Formula; Space group; Case; Functional; Remark; Result
Sc2TiN2; R-3m; -; HSE; -; calculated band-gap energy 0.00 eV
CaAu2GaGe; I4mm; -; GGA-PBEsol; -; calculated band-gap energy 0.00 eV
SnSi2Ge2O9; C2; -; HSE; -; compression modulus 108 GPa
distrontium germanide (Sr2Ge); Fm-3m; -; GGA-PBEsol; doubtful: the gap is so narrow that the bands may be inverted; electron effective mass 0.52 m_0
In4AsPSb2; Cm; shear strain of +3.6% between the [010] and [100] directions; r²SCAN; -; "strain-induced change in total energy 2.529 meV/atom; shear stress component 0.725 GPa"
silicon carbide (SiC); Cmmm; biaxial ε_∥ = +0.8%, (001) plane; SCAN+rVV10; -; "strain-induced change in total energy 1.614 meV/atom; average in-plane stress (tensile positive) 2.319 GPa"
Li2SrTiO4; I-42m; -; PBEsol+D3(BJ); without LO-TO splitting; maximum zone-center phonon frequency (no LO-TO splitting) 720 1/cm
TiMo2VSi4; Pmm2; -; GGA-PBEsol; -; "average DOS within approximately ±0.2 eV of the Fermi level 0.556 states/eV per atom; Voigt–Reuss–Hill shear modulus 66.12 GPa; Young's modulus E in the Hill approximation 177.5 GPa; Poisson's ratio ν_H in the Hill approximation 0.342; polycrystalline longitudinal elastic wave velocity v_l 6.777 km s⁻¹; transverse sound velocity v_t of the polycrystalline aggregate 3.318 km s⁻¹"
AgAlCl3Br; P1; -; r²SCAN; -; electron effective mass 0.46 m_0
mercury(II) molybdate (HgMoO4); C2/c; uniaxial strain ∥ [100]: +1.6%; r2SCAN0; -; calculated band-gap energy 4.47 eV
HfMoGe; Pnma; biaxial ε_∥ = +1%, (010) plane; rev-vdW-DF2; -; calculated band-gap energy 0.00 eV
FeCo2PtN; P4/mmm; -; SevenNet-0 (machine-learned potential); -; atomic volume 10.7 Å³/atom